Relaxed structures from a DFT study of a free-standing (10-10) film of 6 cation layers cut from wurtzite (P63mc) GaN; 2×1 cell, bare, doped with 1 In for Ga per 33 Å² cell

They can include metastable forms, forms that only their symmetry keeps from distorting, and reference structures, such as a clean host or a free molecule. Many lattices were held, and may come from another functional. Learned potentials proposed many of the starting structures, and made any amorphous part.

A film (23 Ga, 1 In and 24 N atoms), relaxed in r2SCAN+rVV10:
48
Lattice="6.3693 0 0 0 5.1883 0 0 0 28.8" pbc="T T F"
N 0.004 1.946 7.002
N 3.189 1.946 7.002
Ga 0.005 0.15 7.255
Ga 3.189 0.15 7.255
Ga 1.597 2.563 7.807
Ga 4.781 2.563 7.807
N 1.597 4.514 7.891
N 4.782 4.514 7.891
N 1.597 1.948 9.738
N 4.782 1.948 9.738
Ga 1.597 0.007 9.787
Ga 4.782 0.007 9.787
Ga 0.005 2.568 10.643
Ga 3.189 2.568 10.643
N 0.005 4.53 10.663
N 3.189 4.53 10.663
N 0.005 1.937 12.497
N 3.19 1.937 12.497
Ga 0.005 5.174 12.511
Ga 3.19 5.174 12.51
Ga 1.597 2.573 13.411
Ga 4.782 2.573 13.411
N 1.598 4.529 13.42
N 4.782 4.529 13.42
N 1.598 1.934 15.252
N 4.782 1.934 15.252
Ga 1.598 5.168 15.264
Ga 4.782 5.168 15.264
Ga 0.005 2.578 16.161
Ga 3.19 2.578 16.162
N 0.005 4.53 16.179
N 3.19 4.531 16.182
N 0.006 1.933 18.003
N 3.191 1.936 18.001
Ga 0.006 5.164 18.031
Ga 3.19 5.165 18.036
Ga 1.592 2.596 18.886
Ga 4.789 2.596 18.886
N 1.593 4.538 18.947
N 4.788 4.538 18.947
N 1.653 1.908 20.738
N 4.73 1.908 20.738
Ga 1.617 5.169 20.861
Ga 4.767 5.169 20.861
Ga 3.192 2.748 21.384
N 3.192 4.533 21.703
In 0.007 2.705 21.77
N 0.007 4.764 21.798

A film (23 Ga, 1 In and 24 N atoms), relaxed in r2SCAN+rVV10:
48
Lattice="6.3693 0 0 0 5.1883 0 0 0 28.8" pbc="T T F"
N 0.006 1.944 7.025
N 3.189 1.944 7.025
Ga 0.005 0.148 7.281
Ga 3.189 0.148 7.281
Ga 1.597 2.561 7.831
Ga 4.782 2.561 7.828
N 1.597 4.511 7.917
N 4.782 4.511 7.915
Ga 1.597 0.006 9.814
Ga 4.782 0.006 9.811
N 1.597 1.947 9.763
N 4.781 1.947 9.758
Ga 0.002 2.568 10.665
Ga 3.191 2.568 10.664
N 0.004 4.529 10.688
N 3.19 4.529 10.688
N 0.001 1.939 12.517
N 3.195 1.939 12.517
Ga 0.004 5.176 12.535
Ga 3.192 5.176 12.535
Ga 1.598 2.576 13.419
Ga 4.783 2.575 13.44
N 1.598 4.531 13.443
N 4.783 4.532 13.453
N 1.6 1.935 15.248
N 4.784 1.939 15.287
Ga 1.599 5.172 15.287
Ga 4.784 5.172 15.299
Ga 0.024 2.583 16.175
Ga 3.175 2.583 16.175
N 0.009 4.533 16.215
N 3.19 4.533 16.215
N 0.105 1.921 17.992
N 3.097 1.921 17.992
Ga 0.033 5.177 18.068
Ga 3.17 5.177 18.068
Ga 1.601 2.608 18.954
In 4.786 2.598 19.024
N 1.601 4.539 19.009
N 4.786 4.733 19.039
N 1.603 1.915 20.862
Ga 1.602 5.15 20.931
Ga 4.787 5.154 21.031
N 4.787 1.895 21.116
Ga 0.04 2.728 21.598
Ga 3.166 2.728 21.599
N 0.031 4.53 21.775
N 3.173 4.53 21.775

A film (23 Ga, 1 In and 24 N atoms), relaxed in r2SCAN+rVV10:
48
Lattice="6.3693 0 0 0 5.1883 0 0 0 28.9" pbc="T T F"
N 3.179 1.947 7.016
N 6.364 1.948 7.011
Ga 3.179 0.15 7.263
Ga 6.363 0.151 7.258
Ga 1.586 2.565 7.818
Ga 4.772 2.565 7.819
N 1.585 4.515 7.896
N 4.773 4.515 7.896
Ga 1.583 0.013 9.791
Ga 4.774 0.013 9.791
N 1.584 1.955 9.751
N 4.773 1.955 9.751
Ga 3.178 2.579 10.651
Ga 6.363 2.578 10.66
N 3.178 4.539 10.656
N 6.363 4.54 10.673
Ga 3.177 0.004 12.495
Ga 6.361 0.002 12.52
N 3.176 1.954 12.507
N 6.361 1.954 12.519
Ga 1.588 2.593 13.427
Ga 4.764 2.593 13.428
N 1.597 4.547 13.411
N 4.756 4.546 13.411
Ga 1.603 0 15.249
Ga 4.745 0 15.249
N 1.592 1.951 15.276
N 4.756 1.951 15.276
N 6.358 4.534 16.065
Ga 3.174 2.596 16.208
Ga 6.359 2.605 16.162
N 3.174 4.55 16.224
N 3.172 1.937 18.054
N 6.356 2.125 18.062
Ga 3.172 5.172 18.1
In 6.357 5.174 18.093
Ga 1.615 2.614 18.986
Ga 4.728 2.614 18.987
N 1.691 4.529 19.115
N 4.653 4.529 19.116
N 1.589 1.916 20.88
N 4.752 1.916 20.881
Ga 1.606 5.156 21.018
Ga 4.734 5.156 21.019
Ga 6.355 2.74 21.5
Ga 3.17 2.754 21.548
N 6.355 4.534 21.761
N 3.17 4.539 21.889

A film (23 Ga, 1 In and 24 N atoms), relaxed in r2SCAN+rVV10:
48
Lattice="6.3693 0 0 0 5.1883 0 0 0 28.8" pbc="T T F"
N 0.012 1.939 7.011
N 3.197 1.94 6.997
Ga 0.012 0.143 7.27
Ga 3.197 0.145 7.263
Ga 1.608 2.556 7.81
Ga 4.786 2.556 7.81
N 1.606 4.506 7.901
N 4.787 4.506 7.901
N 1.611 1.94 9.74
N 4.783 1.94 9.74
Ga 1.607 5.187 9.799
Ga 4.786 5.187 9.799
Ga 0.012 2.562 10.629
Ga 3.196 2.561 10.656
N 0.012 4.522 10.671
N 3.197 4.523 10.684
N 0.014 1.928 12.468
N 3.198 1.933 12.516
Ga 0.013 5.169 12.518
Ga 3.198 5.168 12.534
Ga 1.586 2.569 13.403
Ga 4.812 2.569 13.403
N 1.602 4.522 13.444
N 4.793 4.522 13.444
N 1.502 1.916 15.217
N 4.894 1.915 15.216
Ga 1.576 5.177 15.286
Ga 4.82 5.177 15.286
Ga 0.013 2.581 16.221
N 0.013 4.525 16.248
In 3.198 2.58 16.255
N 3.198 4.715 16.256
N 0.013 1.935 18.088
Ga 0.012 5.159 18.106
Ga 3.197 5.167 18.168
N 3.198 1.917 18.274
Ga 1.578 2.598 19.036
Ga 4.818 2.598 19.037
N 1.589 4.536 19.04
N 4.805 4.536 19.04
N 1.587 1.913 20.93
N 4.805 1.913 20.93
Ga 1.597 5.151 20.979
Ga 4.796 5.152 20.979
Ga 3.196 2.731 21.529
Ga 0.012 2.74 21.587
N 0.012 4.541 21.803
N 3.197 4.53 21.763
